DFT results

formula; space group; system; theory; bulk modulus K [GPa]
Ti4CN3; Pm-3m; at 7.5 GPa; r2SCAN; 320